[r²SCAN+U] monoclinic V2HfF8 [C2/m]: square root of the per-axis mean-square displacement (MSD) of Hf at 298 K = 0.088 Å, square root of the per-axis mean-square displacement (MSD) of V at 298 K = 0.085 Å, square root of the per-axis mean-square displacement (MSD) of F at 298 K = 0.119 Å
[HSE06 + spin-orbit coupling] monoclinic Bi2Sr2O2S3 [C2/m], hole carriers: Seebeck coefficient at room temperature and a carrier concentration of 1e+18 cm⁻³ = 436 uV/K, Seebeck coefficient at room temperature and a carrier concentration of 1e+19 cm⁻³ = 243 uV/K, Seebeck coefficient at room temperature and a carrier concentration of 1e+20 cm⁻³ = 97 uV/K, Seebeck coefficient at room temperature and a carrier concentration of 1e+21 cm⁻³ = 38 uV/K